First-principles data

1. Lu2O3 (space group Pnma): PBEsol static relative permittivity 24 [experimental value: Lu2O3 (Ia-3): static permittivity = 12.5 (polycrystal, 298 K)]
2. Au2Rb6IBr3 (space group C2), with the lattice vectors of Cs6Au2IBr3: r2SCAN static relative permittivity 8
3. Rb4SeS5 (space group Cm): PBEsol (remark: doubtful) static relative permittivity 8
4. MgHgZnS3 (space group Imm2): r2SCAN static relative permittivity 12
5. Cd5S3Se2 (space group I-4m2): r2SCAN (remark: doubtful) static relative permittivity 10
6. CuAg2C3N3Se3 (space group Cm): PBEsol static relative permittivity 6
7. γ-TaNO, ε_[001] = -3%, uniaxial: PBEsol static relative permittivity 40
8. Mg8BaAs6 (space group R-3): PBEsol (remark: doubtful) static relative permittivity 28
9. MgCaLi2Cl6 (space group R3): PBEsol static relative permittivity 9
10. Al4InSb5 (space group Imm2), +3% isotropic strain within the (001) plane: PBEsol (remark: doubtful) static relative permittivity 15
11. Na2CdI4 (space group Cmmm): PBEsol static relative permittivity 8
12. Sn3HfO8 (space group P-4m2): PBEsol static relative permittivity 10
13. NbCsTeO6 (space group P312): r2SCAN static relative permittivity 11
14. M'-YTaO4 (space group P2/c), -1% biaxial strain in the (100) plane: r2SCAN static relative permittivity 15
15. BiGaF6 (space group R-3): r2SCAN+D3(BJ)-ATM static relative permittivity 10
16. ZnGaInO4 (space group R3m), ε_[1-100] = +1.5%, uniaxial: r2SCAN static relative permittivity 11
17. Au2HPS4 (space group P1), +1% isotropic strain within the (001) plane: r2SCAN static relative permittivity 5
18. BeCaSrP2 (space group Cmc2_1): PBEsol (remark: doubtful) static relative permittivity 16
19. PbRhHfLi (space group F-43m): PBEsol static relative permittivity 30
20. ZnCdMg2Se4 (space group I-42m): PBEsol static relative permittivity 9
21. AgNa3Br3I (space group Cm): r2SCAN static relative permittivity 4
22. ScGaK2O4 (space group P2/m): r2SCAN static relative permittivity 15
23. zinc-blende BeSe (space group F-43m): PBEsol static relative permittivity 8
24. HfSrO3 (space group R-3), (0001) biaxial strain, ε_∥ = +2%, ε_⊥ = 0: r2SCAN static relative permittivity 14 [experimental value: unstrained HfSrO3 (Pnma): static permittivity = 31 (ceramic, at 1 MHz)]